First-principles data

- InGaZnO4 in a low-density amorphous state at 4.75 g/cm³, Ga atom (bonded to 5 O; 3.58 Å from the defect) at an O vacancy (charge +2; the missing O was bonded to 3 In; nearest metals In at 2.3 Å, In at 2.5 Å, In at 2.7 Å, Ga at 3.2 Å and Ga at 3.6 Å): r2SCAN (remark: not checked against measurements; a learned potential made the glass; without the cell's charged background, about 0.2 eV higher per unit of positive charge; with the core hole its sign may differ) Ga 1s BE shift (initial state only) vs. mean Ga BE of the defect-free film -0.05 eV, initial-state Ga 1s core-level binding energy shift relative to the same atom in the defect-free structure 0.27 eV